Computed values

[N12] NH4At [Imm2], -1% biaxial strain in the (001) plane: strain energy = 0.308 meV/atom, avg. in-plane stress (+ = tension) = -0.181 GPa
[GFN1-xTB (tight binding)] B3NP2 [Imm2], +3% [010] uniaxial strain: strain energy = 11.68 meV/atom, stress along the uniaxial loading direction (positive for tension) = 12.47 GPa
[BEEF-vdW] HSbS2 [C2/m], (010) plane strained biaxially by +2.4%, remaining dimensions unchanged: strain energy = 1.577 meV/atom, avg. in-plane stress (+ = tension) = 0.483 GPa
[HISS] CuGePS [R3m], +2.25% shear strain between [1-100] and [11-20]: strain energy = 1.605 meV/atom, shear stress = 1.227 GPa
[non-SCC DFTB (tight binding)] SiO2 [Cc], +1.6% biaxial strain in the (010) plane, other dimensions held: strain energy = 1.764 meV/atom, avg. in-plane stress (+ = tension) = 1.240 GPa
[AM05] chalcopyrite cadmium germanium diarsenide, -3% [110] uniaxial strain: strain energy = 5.928 meV/atom, stress along the uniaxial loading direction (positive for tension) = -2.420 GPa
[CHGNet 0.3.0+D3(BJ) (machine-learned potential)] chalcopyrite copper gallium selenide [I-42d], +0.8% [100] uniaxial strain: strain energy = -0.074 meV/atom, stress along the uniaxial loading direction (positive for tension) = 0.020 GPa
[PET-OMat-S (machine-learned potential)] Cu3Sn4 [C2/m], +2.25% [100]/[010] shear strain: strain energy = 0.653 meV/atom, shear stress = 0.450 GPa